Calculated properties

[PBEsol (partly with r2SCAN force constants) + T-matrix and Boltzmann transport] ZnInGaO4 in R3m, Sn on Zn's site, ordered model, charge +2, no free-carrier scattering, averaged over directions (remark: the same calculation in r2SCAN missed its lab check on dopants that give free carriers; the defect's scattering is probably a little low; the real, disordered material conducts heat much less well): critical defect concentration for a 10% drop in κ_L at room temperature = 7.5e+19 cm^-3
[r²SCAN] amorphous indium gallium zinc oxide with an atomic ratio of In:Ga:Zn = 2:2:1, O atom (bonded to 1 In and 2 Ga; 2.80 Å from the defect) at interstitial H (charge +1; as a hydroxyl; nearest metals Ga at 2.5 Å, Ga at 2.5 Å, In at 2.6 Å, Ga at 2.7 Å and In at 3.1 Å) (remark: such values missed their lab check; a learned potential made the glass): C_Q (e²qQ/h) of ¹⁷O = 5.07 MHz, η_Q = 0.53
[ωB97M-V/SMD//B3LYP-D4] transition state 2 of the GeCl2(OH)-OGeH3 + HF2⁻ reaction in aqueous solution (Ge–O scission, cluster model of GeO2), 3 further explicit waters, etchant at 1 mol/L, associative path; at this point: Ge-F forms and 3 H transfers: Ge–O(leaving group) Wiberg bond index = 0.68, IAO partial charge of the central Ge = 1.47 e, partial charge on the leaving oxygen from intrinsic atomic orbital analysis = -0.90 e, Wiberg bond index of the forming Ge–F bond = 0.15
[transition-state theory on ωB97M-V//r2SCAN+rVV10] amorphous HfO2 with 6.7 OH per nm², reaction O-H* + Ru(EtCp)2 → O-Ru(EtCp)* + EtCpH (Ru(EtCp)2 = bis(ethylcyclopentadienyl)ruthenium) at a full inhibitor layer of aniline (bound by aniline + OH* → C6H6N* + H2O; 4.2 per nm²), less one molecule per cell,, 1.19 nm² cell, gas at 10 Pa (remark: not checked against measurements; no saddle was found; one patch of a glass that a learned potential made; the products lie above the transition state; with estimated vibrations): log10 of net reaction events per site per second at 150 °C, disregarding competing reactions = -14.9, log10 of net reaction events per site per second at 250 °C, disregarding competing reactions = -11.4, log10 of net reaction events per site per second at 350 °C, disregarding competing reactions = -9.1
[binary-encounter-Bethe (BEB) theory on Hartree-Fock orbitals with an ωB97M-V threshold] gaseous YCl2(OEt), name: dichloro(ethoxo)yttrium (remark: not checked against measurements; Hartree-Fock's electronic state may differ from DFT's): peak electron-impact TICS = 16.8 Å², energy of the electron-impact ionisation cross-section maximum = 76 eV
[ωB97M-V/SMD//B3LYP-D4] H2O2-mediated Ge–O bond scission in the GeO2 model cluster Ge(OH)2F-OGe(OH)3 in water without cleavage of the etchant's O–O bond, 3 added explicit waters, c(etchant) = 1 mol/L, along the associative path (remark: this method missed its lab check): ΔG_RC relative to isolated reactants (T = 25 °C) = 13.5 kJ mol⁻¹, ΔG at 25 °C from the separated reactants to the first transition state (Ge–O bond formation with hydrogen transfer) = 26.4 kJ mol⁻¹, Gibbs free energy of the first intermediate (adduct) relative to the separated reactants at 25 °C = 25.4 kJ mol⁻¹, ΔG(separated reactants → TS2) at 25 °C (H transfer) = 31.3 kJ mol⁻¹, ΔG(separated reactants → adduct Int2) at 25 °C = 30.5 kJ mol⁻¹, Gibbs free energy of TS3 (Ge-O bond cleavage) relative to the separated reactants at 25 °C = 37.1 kJ mol⁻¹
[HSE] wurtzite AlN in P63mc, N on Al's site, charge +1, spin 1/2, about Cs symmetry, nucleus: N with 1 N at 1.45 Å and 3 Al at 1.98 to 2.09 Å, 1.45 Å from the atom with the most spin, mean of 2 alike: principal component of A(¹⁴N) with the smallest absolute value = -2.42 MHz, principal component of A(¹⁴N) with the second-largest magnitude = -3.19 MHz, largest-magnitude principal value of the ¹⁴N hyperfine tensor = 11.1 MHz, core-polarization correction to the ¹⁴N Fermi-contact hyperfine coupling = -3.24 MHz
[r2SCAN on PBEsol geometries] Al1 Ni1 in Pm-3m, randomly located oxygen interstitial defects (O_i), defect-to-lattice-site ratio 11.8:100: Fermi-level DOS per atom = 0.35 states/(eV atom)
[harmonic transition-state theory on rev-vdW-DF2] the reaction C2H2* → 2 CH* on Ir(111) precovered with 23.3 B per nm², 1.03 nm² cell (remark: this method missed its lab check on clean surfaces' barriers; the surface itself rearranges; the layer rearranges into a higher form than its reference, and a lower one may exist; the saddle has no imaginary mode on a rigid slab; the search may have missed a lower arrangement of the layer): log10 of the forward rate constant in s⁻¹ at 200 °C = -1.0, log10 of the forward rate constant in s⁻¹ at 300 °C = 1.5, log10 of the forward rate constant in s⁻¹ at 400 °C = 3.3
[r2SCAN on HSE06 geometries] wurtzite ZnO in P63mc, Mg on Zn's site next to a vacancy of Zn, charge -1, spin 1/2, about Cs symmetry, nucleus: Zn with 4 O at 1.96 to 1.99 Å, 4.81 Å from the atom with the most spin, mean of 2 alike (remark: the sign means little, as η is near 1): C_Q(⁶⁷Zn) = -2.85 MHz
[optB86b-vdW on r2SCAN geometries] C1 Ta1 in Fm-3m, Ge impurity, chemical potentials bounded by the elemental phases or spontaneous vacancy formation, competing compounds not considered (remark: the same calculation in r2SCAN missed its lab check): equilibrium E_a for C-vacancy-assisted diffusion from the ground-state site, Ta-rich = 3.65 eV, Q (V_C mechanism, equilibrium, C-rich, from the most stable site) = 5.43 eV
[RPBE-D3//r2SCAN+rVV10] atomic N adsorbed on α-cristobalite SiO2(101) with 4.9 single silanols per nm², coverage 0.61 per nm² (remark: the same calculation in r2SCAN+rVV10 missed its lab check; at best metastable, as a reacted form is lower in r2SCAN+rVV10; a bond of the surface opens): adsorption energy, defined as E(adsorbate/surface) − E(surface) − E(free adsorbate) = -0.49 eV, adsorption energy referenced to half a gas-phase N2 molecule = 4.57 eV
[HISS] V_O–H complex near the a-SiO2/a-InGaZnO4 interface, model 2, 2.1 Å from interface 2 on the amorphous InGaZnO4 side (remark: one site in one model; not checked against measurements): energy required to remove the H atom to a free neutral atom at fixed defect charge +1 = 3.57 eV
[RPBE//rev-vdW-DF2] PO adsorbed on Ru/Si-terminated CsCl-type RuSi(110) (remark: the same calculation in rev-vdW-DF2 missed its lab check): formation energy relative to H2O(g), PH3(g) and H2(g) = -0.28 eV
[HISS] near-interface Si dangling bond with three C back-bonds at Al2O3/4H-SiC(0001), 0.8 Å into the 4H-SiC from interface 1, the Si face, (0001), of 4H-SiC against Al2O3, total charge 0, reaction: Si• + HF → Si-F + H (remark: one path at one site in one model; not checked against measurements): energy of the initial state with respect to the neutral dangling bond plus free HF = -0.35 eV, formation energy of the final state from the neutral dangling bond and gas-phase HF = -0.09 eV, reaction energy from isolated reactants to isolated products = -0.74 eV
[ωB97X-D3(BJ)] gaseous AlCl3(CO)⁺, doublet, cation of: carbonyltrichloroaluminium: zero-point energy correction = 0.339 eV, harmonic wavenumber of the lowest-frequency vibration = 68 1/cm, highest ν_harm = 2383 1/cm